Calculated properties

Rh2Ag3AuZn6 (I4mm, No. 107) was studied in PBEsol, where its K0 equals 137 GPa. Within LDA (VWN), Sc6As2PSb2Bi (C2/m, No. 12) (remark: doubtful: it includes the strain energy of another functional's geometry) is found to have an enthalpy of mixing ΔH_mix from the C2/m end members Sc6As3Sb2Bi and Sc6P3Sb2Bi of 0.630 meV per atom. Pt_Ni in NiSe2 (nickel diselenide) (I4_1/amd, No. 141) (1 out of 8) was studied in PBEsol, where its length of lattice vector a equals 6.956 angstrom, its unit-cell edge length c equals 9.813 angstrom, its mean distance between the dopant and its 6 nearest neighbours equals 2.484 angstrom and its volume change per atom equals 3.425 %. ordered GaP0.5Sb0.5 (Pmc2_1, No. 26) was studied in LDA, where its volume per atom equals 24 Å³ per atom. Pb4SSe3 (P21/m) was studied in PET-OMAD-S (machine-learned potential), where its min. optical phonon freq. at Γ (imag. as negative) equals 23.47 cm-1. Within PBEsol, FePd2Au (P4/mmm, No. 123) is found to have a volume per atom of 15 Å³ per atom. Within r2SCAN, Nb8Mn3Fe5 (Pm-3m) is found to have a magnetic moment per atom of 0.4 μB per atom. Zr_Fe (4-fold site) in Fe3O4 (ferroferric oxide) (Fd-3m, No. 227) (16.7% Zr doping) was studied in LDA, where its D(E) averaged from about 0.4 eV below to about 0.4 eV above EF equals 0.561 states/eV per atom, its spin polarisation of the electronic states near the Fermi level equals -89.24 %, its total spin magnetic moment of the cell equals 22 Bohr magnetons and its largest on-site spin moment equals 3.950 Bohr magnetons. Bi_Ta in HfTaN (P4/nmm, No. 129) (1 out of 8) was studied in r²SCAN-L (remark: doubtful: it includes the strain energy of another functional's geometry), where its ΔE_sub equals 3.2 eV. PdCu2Sn4 (R-3m, No. 166) was studied in MACE-MPA-0 (machine-learned potential), where its polycrystalline shear modulus in the Voigt-Reuss-Hill approximation equals 19.75 GPa, its Young's modulus (Voigt–Reuss–Hill average) equals 54.01 GPa, its C11 equals 89.09 GPa, its C12 equals 60.73 GPa, its C13 equals 51.11 GPa and its C33 equals 108.3 GPa. Within PBEsol, TaPd9InGa (I4/mmm, No. 139) is found to have a volume per atom of 15 Å³ per atom. A (0001) slab of Bi (bismuth) (P6_3/mmc, No. 194) (10.4-Å-thick slab) was studied in r2SCAN, where its average nearest-neighbor distance equals 3.121 angstrom, its film thickness (nucleus to nucleus) equals 6.497 angstrom and its shortest interatomic contact equals 3.121 angstrom. Mo substituting for Ge in Mg2GeO4 (I41/amd) (1 in 4) was studied in PBEsol, where its total spin magnetic moment of the cell equals 1.959 Bohr magnetons and its largest on-site spin moment equals 1.514 Bohr magnetons. Pb3S2Se(010) surface (P2_1/m, No. 11) (8.4-Å-thick slab) was studied in HSE06, where its calculated Eg equals 2.0 eV. Hf6ReW2Pt3 (Cmmm) was studied in HSE06, where its volume per atom equals 18 Å³ per atom. Within r²SCAN+D3(BJ)-ATM, the (100) surface of SrRh2Zn2 (I4/mmm) (6.4 Å film) is found to have a calculated Eg of 0.0 eV. BaDy2NiO5 (Immm, No. 71) was studied in HSE06 (remark: doubtful), where its calculated Eg equals 2.7 eV. Within LDA, In_Sc in BaScO3 (Pm-3m, No. 221) (1 out of 8) is found to have a D(E) averaged from about 0.4 eV below to about 0.4 eV above EF of 0.948 states/eV per atom. CoPt3Ni3(010) surface (Imm2, No. 44) (3.6-Å-thick slab) was studied in PBEsol, where its magnetic moment per atom equals 0.8 μB per atom. A film with its surfaces parallel to the (001) planes of In2HfO5 (slab thickness of about 11 Å, indexed in the ordered cell, In atoms nearest the surface replaced with V) was studied in TASK, where its E_vac − E_CBM equals 3.3 eV. Ru_Pt (site 3 of 4) in TiPt4Pd3Si8 (Pm, No. 6) (1 out of 8) was studied in r2SCAN, where its ΔE_sub equals 0.0 eV. Within HSE06, S_O (4-fold site) in Mg2BiPO6 (Cmcm, No. 63) (1 out of 24) is found to have a ΔE_sub of 3.6 eV. LaYAsSb(11-20) surface (R3m, No. 160) (10.8-Å-thick slab) was studied in vdW-DF-cx, where its D(E) averaged from about 0.2 eV below to about 0.2 eV above EF equals 0.355 states/eV per atom. Within r²SCAN+rVV10, Se_Po in Pb2Bi2S3Po2 (P-3m1, No. 164) (1 out of 8) is found to have a length of lattice vector a of 4.255 angstrom, a unit-cell edge length c of 17.00 angstrom, a mean distance between the dopant and its 3 nearest neighbours of 2.860 angstrom and a volume change per atom of -0.943 %. A film with its surfaces parallel to the (100) planes of IrCuZnGa (thickness ~10 Å, Ag replacing the outermost Cu atoms) was studied in HSEsol (remark: doubtful), where its D(E) averaged from about 0.2 eV below to about 0.2 eV above EF equals 0.258 states/eV per atom. Y4SeS2(11-20) surface (R-3m, No. 166) (5.8-Å-thick slab) was studied in r2SCAN, where its E_surf equals 1.1 J/m^2. PdAuSnSb(11-20) surface (P3m1, No. 156) (6.3-Å-thick slab) was studied in r2SCAN, where its workfunction equals 4.6 eV. FeTa2O6 (iron(II) tantalate) (C2/m, No. 12) was studied in sX-LDA, where its magnetic moment per atom equals 0.4 μB per atom. Within HSE06@PBE, ordered MgS0.5Se0.5(100) surface (Pmmn, No. 59) (9.4-Å-thick slab) is found to have an ionization potential of 5.6 eV. A neutral N vacancy (next to 4 Nb and 2 Ta) in Ta2NbCN2 (Cm) (36-atom cell, from the pure elements) was studied in PET-OMAD-S (machine-learned potential), where its formation enthalpy equals 3.9 eV. Within r²SCAN+D3(BJ)-ATM+SOC, Sc2ZrAl5(100) surface (I4/mmm, No. 139) (6.1-Å-thick slab) (remark: doubtful: it includes the strain energy of another functional's geometry) is found to have an E_surf of 1.6 J/m^2. Ti7AlO12 (P1, No. 1) was studied in PBEsol, where its magnetic moment per atom equals 0.1 μB per atom.